Computed values

Calculations on Se substituting for S (site 3 of 4) in HfZr₂TaS₈ in C2/m (substituted fraction x = 1/16) with HSE06+D3(BJ) yield a density of states within about 0.4 eV of the Fermi level of 0.214 states/eV per atom.
Calculations on Hg substituting for Au (next to 2 Au, 3 In and 4 Sb) in Au₄In₃Sb in Pmm2 (with 25% mercury) with r2SCAN+SOC yield a density of states within about 0.4 eV of the Fermi level of 0.362 states/eV per atom.
With MACE-MPA-0 (machine-learned potential), we obtain for Rh₂CoSe₆ in C2/m a formation energy of -0.4 eV/atom.
With SCAN, we obtain for CaYNi₂As₂ in P-3m1 a density of states within about 0.4 eV of the Fermi level of 0.487 states/eV per atom.
Calculations on Ca substituting for La (next to 4 Fe and 10 Sn) in La₃Fe₂Sn₇ in P2/m (substituted fraction x = 1/6) with DFT (PBEsol) yield a substitution energy of 0.8 eV.
Calculations on Cl substituting for O (next to 2 Bi and 1 In) in InBiO₄ in Cmmm (substituted fraction x = 1/16) with DFT (PBEsol) yield a substitution energy of 1.0 eV.
With DFT (PBEsol), we obtain for the FeB-type HfSi(001) surface (7.8 Å thick) a work function of 4.1 eV.
Calculations on P substituting for O (site 4 of 4) in RbSO₄F in P-1 (substituted fraction x = 1/16) with DFT (PBEsol) yield a substitution energy of -0.1 eV.
With DFT-LDA, we obtain for a neutral Y-on-Ba antisite (site 1 of 2) in Ba₃Y₂MoO₉ in P-3m1 (30-atom simulation cell) a calculated widest gap near the Fermi level of 2.030 eV and a calculated gap between filled and empty levels of 0.000 eV.
Calculations on Na₂AgBi₃ZrS₈ in C2/m with mBEEF yield a mean electron effective mass of 0.26 m_e.
With r2SCAN meta-GGA, we obtain for Cd substituting for Au in Ca₂Pd₃AuSi₄ in P-4m2 (substituted fraction x = 1/4) a density of states within about 0.4 eV of the Fermi level of 0.428 states/eV per atom.
Calculations on Gd substituting for Y in AlB2-type YB₂ (substituted fraction x = 1/18) with DFT (PBEsol) yield a lattice constant a of 3.274 Å, a lattice constant c of 3.829 Å, a mean distance from the doped site to its 12 nearest neighbours of 2.696 Å and a change in volume per atom of 0.135 %.
With DFT (PBEsol), we obtain for Cs₂RbKCd₄Sb₂As₂ in P1 a density of states within about 0.4 eV of the Fermi level of 0.090 states/eV per atom and an energy of mixing from CsRbCd2SbAs and CsKCd2SbAs in the P1 structure of -0.361 meV/atom.
With HISS, we obtain for the GaAlS₂Se(010) surface in Cm (5.6 Å thick) (remark: doubtful: the cells may differ in a second way, such as a distortion that only some of them made, so their differences needn't come from the stated change) an ionization energy of 7.4 eV.
Calculations on Ga substituting for Al (next to 12 Sc) in Sc₅Al₃ in C2/m (substituted fraction x = 1/12) with DFT (PBEsol) (remark: doubtful: it relaxed to a cell whose proportions differ from the given one's by over 8%) yield a substitution energy of -0.3 eV.
Calculations on the (100) surface of CaCuAl in Pnma (14.0 Å film) with HSE06 hybrid DFT yield a work function of 3.9 eV.